Calculations on silicon and cerium co-doped o-Hf0.5Zr0.5O2 (Pbcn), dopant contents 3.12% Si and 3.12% Ce of cation sites (fully relaxed, single Hf15Zr15SiCeO64 SQS) with r²SCAN+rVV10 yield a mean Bader charge of Si of 3.30 e, a mean Bader charge of Hf of 2.73 e, a mean Bader charge of Zr of 2.70 e, a mean Bader charge of Ce of 2.43 e and a mean Bader charge of O of -1.36 e.

Calculations on polar orthorhombic (Pca21) HfO2 with Si on 3.12% of the cation sites and Ce on 3.12% of the cation sites (stress-free, one quasi-random Hf30SiCeO64 cell) with r²SCAN+rVV10 yield a mean Bader charge of Si of 3.28 e, a mean Bader charge of Hf of 2.73 e, a mean Bader charge of Ce of 2.41 e and a mean Bader charge of O of -1.37 e.